Computed values

With r²SCAN ΔSCF on r²SCAN+rVV10 geometries, we obtain for a surface Si atom (bonded to 3 N, and to N of the adsorbate; 0.4 Å below the adsorbate-free surface's top heavy atom) beside intact adsorbed N2 on bare β-Si3N4(0001) (coverage 0.67 per nm²) (remark: its lab check passed, but had no case like this; the surface is metastable, as it has a lower form) a Si 2p3/2 core ionization energy (relative to the vacuum level of the surface with no adsorbate, calibrated using one experimental peak) of 107.54 eV, a Si 2p3/2 BE shift from the substrate signal of 0.73 eV, an initial-state Si 2p3/2 chemical shift referenced to the substrate signal of 0.64 eV and a final-state (screening) contribution to the Si 2p3/2 binding energy shift from the substrate line of 0.09 eV.
With PBEsol ΔSCF on r²SCAN+rVV10 geometries, we obtain for a Si atom (in C3H10NSi; bonded to N and 3 C) of reacted SiMe3(NHSiMe3) (split into C3H10NSi (on Hf) and C3H9Si (on O)) on HfO₂(001) (monoclinic, clean surface) (surface concentration Γ = 0.95 nm⁻²) (remark: its lab check passed, but had no case like this; the surface is metastable, as it has a lower form; other products may be lower) a Si 2p3/2 core ionization energy (relative to the vacuum level of the surface with no adsorbate, calibrated using one experimental peak) of 105.72 eV.
With HSE06 ΔSCF on r²SCAN+rVV10 geometries, we obtain for a Si atom (in SiH2; bonded to 2 H, and to O and Si of the surface) of reacted SiH2 (turned into H3OSi (with OH from the slab, on Si)) on Si(100)-(2×1), with one OH and one H on each dimer, and every OH on the same side of the row (coverage 0.85 per nm²) (remark: its lab check passed, but had no case like this; the surface is metastable, as it has a lower form; other products may be lower) a Si 2p3/2 core ionization energy (relative to the vacuum level of the surface with no adsorbate, calibrated using one experimental peak) of 105.08 eV and a Si 2p3/2 BE shift from the substrate signal of 1.40 eV.
With r²SCAN ΔSCF on r²SCAN+rVV10 geometries, we obtain for a Si atom (in SiH3; bonded to 3 H, and to O of the surface) of reacted SiH4 (split into SiH3 (on O) and H (on Zn)) on bare wurtzite ZnO(10-10) (coverage 0.75 per nm²) (remark: its lab check passed, but had no case like this; other products may be lower) a Si 2p3/2 core ionization energy (relative to the vacuum level of the surface with no adsorbate, calibrated using one experimental peak) of 106.70 eV.